DFT results

TASK predicts that interstitial C near the interface of SiO2 on 4H-SiC(11-20) (4.7 Å into the amorphous SiO2 from interface 1, bonded to 2 O + 1 Si at charge +2, bonded to 1 O + 2 Si at charge -2) (remark: one site in one model; one charge is only metastable; includes a wider rearrangement of the stack; not converged with the cell's size; the same calculation in HSE06 missed its lab check) has an ε(0/-1) − E_VBM, 4H-SiC of 3.00 eV.